Calculated properties

Ni6TiSi3Ge (Amm2) was studied in DFT (PBEsol), where its formation energy equals -0.6 eV/atom.

Within DFT (PBEsol), a neutral Al-on-P antisite (AlP) (site 2 of 4) in ordered AlP0.5As0.5 (R3m) (48-atom cell, from the pure elements) is found to have a formation energy of 4.2 eV.

Pt4NiAg (P4/mmm) was studied in HISS, where its calculated band gap equals 0.0 eV.

Within hybrid DFT (HSE06), a (100) film of TiIrAu (about 13 Å thick (on the ordered crystal's own axes), with Pt for the outermost Au) (remark: doubtful) is found to have a density of states within about 0.2 eV of the Fermi level of 0.477 states/eV per atom.